{"compound": "Rb3SiTe3", "space_group": "C2/m", "method": "diffusion Monte Carlo on cohesion (with LDA's fixed nodes, against r2SCAN)", "ΔE_coh (DMC − DFT) [eV atom⁻¹]": 0.12}
{"compound": "LaYO3", "space_group": "Ibca", "system": "(111) surface", "method": "r²SCAN", "ionisation energy [eV]": 5.1}
{"compound": "Re4OsC", "space_group": "No. 25", "system": "compare: mixture", "method": "RPBE", "V_0 (RPBE) [Å^3/atom]": 13.35, "energy of formation E_f at the RPBE level [eV atom⁻¹]": -0.027}
{"compound": "V2ZnSi3", "space_group": "No. 5", "method": "r²SCAN", "E_f [eV atom⁻¹]": -0.3}
{"compound": "NiSn2O5", "space_group": "No. 6", "method": "r2SCAN+U+rVV10", "theoretical density [g/cm³]": 6.88, "formation energy ΔE_cp relative to the most competing phases [meV per atom]": 30}
{"compound": "Ba3Cu2Ga", "space_group": "P63/mmc", "method": "r²SCAN", "volume per atom [Å^3/atom]": 37}
{"compound": "half-Heusler LiBeN", "method": "r²SCAN", "K_0 [GPa]": 164}
{"compound": "Co5Ni3", "space_group": "No. 221", "method": "r²SCAN", "magnetic moment per atom [μB/atom]": 1.4}
{"compound": "Fe5Pd", "space_group": "No. 216", "method": "r²SCAN", "magnetic moment per atom [μB/atom]": 2.4}
{"compound": "In2CrO3", "space_group": "No. 12", "method": "r2SCAN+U", "magnetic moment per atom [μB/atom]": 0.0}
{"compound": "Li2Fe3O5", "space_group": "No. 12", "method": "r2SCAN+U", "E_f [eV atom⁻¹]": -1.8}
{"compound": "Ti2Nb7WTe4Se12", "space_group": "P-6m2", "system": "double counting: fixed, kelvin: 600", "method": "PBEsol+DMFT at 600 K with a fixed double counting, paramagnetic", "calculated paramagnetic-phase band gap from dynamical mean-field theory [eV]": 0.0, "DFT+DMFT mass enhancement factor": 2.70, "DMFT electronic specific heat coefficient per formula unit [mJ/(mol K²)]": 160.4, "maximum persistent local moment μ_loc (one Cartesian component, paramagnetic DMFT) [Bohr magnetons]": 1.00, "maximum DMFT instantaneous local moment √⟨m_z²⟩ [Bohr magnetons]": 1.72}